Calculated properties

compound & method & electron barrier from the first layer into the second [eV] & hole barrier from the first layer into the second [eV] & calculated first layer's gap [eV] & calculated second layer's gap [eV] \\
\hline
In0.8125Ga0.1875As0.375P0.625/In0.6875Ga0.3125As0.5625P0.4375 on InP(001) & HSE06 + spin-orbit coupling & -0.075 & -0.096 & 1.055 & 0.884 \\
In$_{0.3125}$Ga$_{0.6875}$As$_{0.25}$Sb$_{0.75}$/GaSb, coherently strained to (001)-oriented GaSb & HSE06 + spin-orbit coupling & 0.351 & -0.075 & 0.313 & 0.589 \\
GaAs0.125P0.875/Al0.125Ga0.875P0.8125Sb0.1875 on GaP(001) & HSE06 + spin-orbit coupling & -0.202 & -0.412 & 2.095 & 1.481 \\
In$_{0.625}$Ga$_{0.375}$As$_{0.875}$Sb$_{0.125}$/AlAs$_{0.8125}$Sb$_{0.1875}$, coherently strained to (110)-oriented InP & HSE06 + spin-orbit coupling & 0.809 & 0.437 & 0.357 & 1.603 \\
GaSb/Al$_{0.375}$Ga$_{0.625}$Sb, coherently strained to (001)-oriented GaSb & HSE06 + spin-orbit coupling & 0.303 & 0.166 & 0.589 & 1.058 \\
In$_{0.125}$Al$_{0.0625}$Ga$_{0.8125}$Sb/In$_{0.8125}$Ga$_{0.1875}$P$_{0.6875}$Sb$_{0.3125}$, coherently strained to (001)-oriented InAs & HSE06 + spin-orbit coupling & -0.439 & 0.458 & 0.555 & 0.573 \\
Al$_{0.1875}$Ga$_{0.8125}$As$_{0.5625}$P$_{0.4375}$/Al$_{0.375}$Ga$_{0.625}$P, coherently strained to (001)-oriented AlAs$_{0.1875}$P$_{0.8125}$ & HSE06 + spin-orbit coupling & -0.243 & 0.443 & 1.923 & 2.123 \\
Al$_{0.1875}$Ga$_{0.8125}$P/Al$_{0.5}$Ga$_{0.5}$P, coherently strained to (001)-oriented GaP & HSE06 + spin-orbit coupling & -0.196 & 0.176 & 2.233 & 2.213 \\